crystal	symmetry	case	functional	average κL at 300 K (MLIP, BTE, one element's mass modified) [W/(m K)]	lattice thermal conductivity along the most conductive direction at 300 K from the Boltzmann transport equation (machine-learned potential, atomic mass of one element changed) [W/(m K)]	lattice thermal conductivity along the least conductive direction at 300 K (BTE, machine-learned potential, atomic mass of one element changed) [W/(m K)]	ratio of maximum to minimum directional lattice thermal conductivity at 300 K from the Boltzmann transport equation with a machine learning potential and a modified atomic mass for one element	isotopically pure κ_lat at 300 K (orientational average, phonon BTE, machine-learned force field, mass substitution on one element) [W/(m K)]	mean relative phonon linewidth at 300 K (BTE, machine-learning potential, one element's mass changed) [%]
sodium gallium aluminum oxide (Na2GaAlO4)	R-3m, No. 166	temperature: 300, mass of: Na, mass: 107.9	Boltzmann equation in PET-MAD, on a structure that the potential relaxed and DFT didn't, with Na's mass set to 107.9	12.26	14.39	7.99	1.80	12.30	1.77
YSnSbO6	P21/c	temperature: 300, mass of: Sn, mass: 47.9	Boltzmann equation in PET-MAD, on a structure that the potential relaxed and DFT didn't, with Sn's mass set to 47.9	6.06	6.39	5.71	1.12	6.08	1.21